DFT results

[r²SCAN] SrRh₂Ga₂ (I4/mmm, tetragonal): Bader volume averaged over Sr sites = 18.2 Å^3, Bader volume averaged over Rh sites = 21.6 Å^3, Bader volume averaged over Ga sites = 17.4 Å^3
[r²SCAN] NiCu₄Au (C2/m, monoclinic): Bader volume averaged over Ni sites = 11.4 Å^3, Bader volume averaged over Cu sites = 11.2 Å^3, Bader volume averaged over Au sites = 17.7 Å^3
[r²SCAN] Hf₂Mn₃Ga (P6₃/mmc, hexagonal): Bader volume averaged over Hf sites = 16.3 Å^3, Bader volume averaged over Mn sites = 15.8 Å^3, Bader volume averaged over Ga sites = 18.2 Å^3
[r²SCAN+rVV10] C14H15N5O4 (P-1): Bader volume averaged over C sites = 9.1 Å^3, Bader volume averaged over H sites = 5.9 Å^3, Bader volume averaged over O sites = 16.0 Å^3, Bader volume averaged over N sites = 12.0 Å^3
[r²SCAN] NiZn₃ (P6₃/mmc, hexagonal): Bader volume averaged over Ni sites = 12.9 Å^3, Bader volume averaged over Zn sites = 12.5 Å^3
[r²SCAN+rVV10] Ba₃AcInS₆ (R3̄c, rhombohedral): Bader volume averaged over Ba sites = 26.6 Å^3, Bader volume averaged over In sites = 14.9 Å^3, Bader volume averaged over Ac sites = 25.7 Å^3, Bader volume averaged over S sites = 31.1 Å^3
[r²SCAN+U] K3Ba2NpO6 (C2/m): Bader volume averaged over K sites = 20.6 Å^3, Bader volume averaged over Ba sites = 25.0 Å^3, Bader volume averaged over Np sites = 15.5 Å^3, Bader volume averaged over O sites = 17.2 Å^3
[r²SCAN] Mo2Rh3Ir3 (Pm): Bader volume averaged over Mo sites = 12.0 Å^3, Bader volume averaged over Rh sites = 13.9 Å^3, Bader volume averaged over Ir sites = 15.9 Å^3
[r²SCAN+rVV10] Y₆NiSb₂ (P6̄2m, hexagonal): Bader volume averaged over Y sites = 20.4 Å^3, Bader volume averaged over Ni sites = 35.1 Å^3, Bader volume averaged over Sb sites = 41.9 Å^3
[r²SCAN] Y₂Sc₄Au₃C₃ (C2/c, monoclinic): Bader volume averaged over Y sites = 15.5 Å^3, Bader volume averaged over Sc sites = 10.3 Å^3, Bader volume averaged over Au sites = 28.2 Å^3, Bader volume averaged over C sites = 18.4 Å^3
[r²SCAN+rVV10] C₁₂H₈F₃N₃O (P1̄, triclinic): Bader volume averaged over C sites = 8.8 Å^3, Bader volume averaged over H sites = 5.3 Å^3, Bader volume averaged over O sites = 16.6 Å^3, Bader volume averaged over N sites = 15.2 Å^3, Bader volume averaged over F sites = 15.0 Å^3
[r²SCAN] YHfCu10 (Pmmm): Bader volume averaged over Y sites = 15.2 Å^3, Bader volume averaged over Hf sites = 15.2 Å^3, Bader volume averaged over Cu sites = 13.8 Å^3
[r²SCAN] YGaSi (P6₃/mmc, hexagonal): Bader volume averaged over Y sites = 16.2 Å^3, Bader volume averaged over Ga sites = 20.0 Å^3, Bader volume averaged over Si sites = 22.6 Å^3
[r²SCAN] α-MnSe (Fm-3m): Bader volume averaged over Mn sites = 12.3 Å^3, Bader volume averaged over Se sites = 27.5 Å^3
[r²SCAN+U] Np₂O₄F (C2/m, monoclinic): Bader volume averaged over Np sites = 15.1 Å^3, Bader volume averaged over O sites = 12.5 Å^3, Bader volume averaged over F sites = 14.8 Å^3
[r²SCAN] Na₂SiAs₂ (Ibam, orthorhombic): Bader volume averaged over Na sites = 10.6 Å^3, Bader volume averaged over Si sites = 13.5 Å^3, Bader volume averaged over As sites = 42.3 Å^3
[r²SCAN] RbTl₂PaF₈ (I4̄m2, tetragonal): Bader volume averaged over Rb sites = 25.2 Å^3, Bader volume averaged over Tl sites = 29.8 Å^3, Bader volume averaged over Pa sites = 14.9 Å^3, Bader volume averaged over F sites = 15.4 Å^3
[r²SCAN] Sr2CaWO6 (C2/m): Bader volume averaged over Sr sites = 16.9 Å^3, Bader volume averaged over Ca sites = 10.9 Å^3, Bader volume averaged over W sites = 8.5 Å^3, Bader volume averaged over O sites = 14.3 Å^3
[r²SCAN] RuRh5B4 (C2/m): Bader volume averaged over Ru sites = 13.1 Å^3, Bader volume averaged over Rh sites = 14.2 Å^3, Bader volume averaged over B sites = 6.7 Å^3
[r²SCAN] KSbF₄ (Pmmn, orthorhombic): Bader volume averaged over K sites = 19.5 Å^3, Bader volume averaged over Sb sites = 21.1 Å^3, Bader volume averaged over F sites = 15.9 Å^3
[r²SCAN] TaO (Pm-3m): Bader volume averaged over Ta sites = 13.7 Å^3, Bader volume averaged over O sites = 11.1 Å^3
[r²SCAN] BaPdZn (P6̄m2, hexagonal): Bader volume averaged over Ba sites = 28.2 Å^3, Bader volume averaged over Pd sites = 29.6 Å^3, Bader volume averaged over Zn sites = 22.0 Å^3
[r²SCAN+rVV10] ordered Ga₀.₅Al₀.₅Bi (I4̄2d, tetragonal): Bader volume averaged over Ga sites = 22.8 Å^3, Bader volume averaged over Al sites = 13.5 Å^3, Bader volume averaged over Bi sites = 45.3 Å^3
[r²SCAN] PtCd (P4/mmm): Bader volume averaged over Pt sites = 19.6 Å^3, Bader volume averaged over Cd sites = 14.4 Å^3